Simulation summary

Formula	Case	Theory	Remark	Result
a-InGaZnO₄	O atom (bonded to 1 In, 1 Ga and 2 Zn; 3.81 Å from the defect) at interstitial H (charge -1; as a hydroxyl; nearest metals Zn at 2.5 Å, Ga at 2.6 Å, Ga at 2.6 Å, Zn at 2.7 Å and In at 3.0 Å)	r2SCAN	such values missed their lab check; a learned potential made the glass; it may ionize in a larger cell; metals trap two of the electrons, and in HSE06 such forms are almost never as stable as charge +1; includes a lasting rearrangement of the glass	C_Q(¹⁷O) 2.61 MHz; quadrupolar asymmetry parameter ηQ 0.60
amorphous In-Ga-Zn-O (In:Ga:Zn = 5:1:6)	O atom (bonded to 1 In and 3 Zn; 3.26 Å from the defect) at an O vacancy (charge +2; the missing O was bonded to 2 In and 2 Zn; nearest metals Zn at 2.0 Å, Zn at 2.4 Å, In at 2.4 Å, In at 2.7 Å and Zn at 3.0 Å)	HSE06 on r²SCAN geometries	such values missed their lab check; a learned potential made the glass	C_Q(¹⁷O) -2.92 MHz
amorphous In-Ga-Zn-O (In:Ga:Zn = 3:1:1)	O atom (bonded to 4 In; 2.63 Å from the defect) at interstitial H (charge +1; as a hydroxyl; nearest metals Ga at 2.5 Å, Zn at 2.6 Å, In at 2.7 Å, In at 2.9 Å and In at 3.1 Å)	LAK on r²SCAN geometries	such values missed their lab check; a learned potential made the glass	C_Q(¹⁷O) 1.80 MHz
amorphous In-Ga-Zn-O (In:Ga:Zn = 1:3:2)	O atom (bonded to 1 In, 1 Ga and 1 Zn; 2.78 Å from the defect) at an O vacancy holding one H (charge +1; as H on metal; the missing O was bonded to 2 Ga and 1 Zn; nearest metals Ga at 1.7 Å, Zn at 1.9 Å, Ga at 2.1 Å, Ga at 2.9 Å and In at 3.5 Å)	r2SCAN	such values missed their lab check; a learned potential made the glass	C_Q(¹⁷O) 4.61 MHz; quadrupolar asymmetry parameter ηQ 0.48
amorphous In-Zn-O with In:Zn = 1:1	O atom (bonded to 2 In and 2 Zn at 1.94 to 2.18 Å) (the higher in coupling of 2 such), pristine structure from quench run 2	HSE06 on r²SCAN geometries	such values missed their lab check; a learned potential made the glass	C_Q(¹⁷O) 2.87 MHz
amorphous In-Ga-Zn-O (In:Ga:Zn = 5:1:3)	O atom (bonded to 1 In and 3 Zn at 1.91 to 2.35 Å), pristine structure from quench run 2	HSE06 on r²SCAN geometries	such values missed their lab check; a learned potential made the glass	C_Q(¹⁷O) -1.77 MHz
amorphous In-Ga-Zn-O (In:Ga:Zn = 1:1:2)	O atom (bonded to 2 Ga and 1 Zn; 1.90 Å from the defect) at interstitial H (charge +1; as a hydroxyl; nearest metals Ga at 2.5 Å, Zn at 2.6 Å, Zn at 2.6 Å, Ga at 2.7 Å and In at 2.7 Å)	r2SCAN	such values missed their lab check; a learned potential made the glass	C_Q(¹⁷O) 4.61 MHz; quadrupolar asymmetry parameter ηQ 0.48
amorphous In-Ga-Zn oxide (In:Ga:Zn = 2:1:3)	O atom (bonded to 2 In and 1 Ga at 1.87 to 2.15 Å), defect-free, quenched sample 1	r2SCAN	such values missed their lab check; a learned potential made the glass	C_Q(¹⁷O) 4.20 MHz; quadrupolar asymmetry parameter ηQ 0.27
amorphous In-Ga-Zn oxide (In:Ga:Zn = 4:2:3)	O atom (bonded to 4 In at 2.19 to 2.28 Å), defect-free, quenched sample 4	r2SCAN	such values missed their lab check; a learned potential made the glass	C_Q(¹⁷O) -2.39 MHz; quadrupolar asymmetry parameter ηQ 0.10
a-Ga₂O₃	O atom (bonded to 3 Ga at 1.85 to 1.94 Å), pristine structure from quench run 2	r²SCAN with semicore states	such values missed their lab check; a learned potential made the glass	C_Q(¹⁷O) 5.47 MHz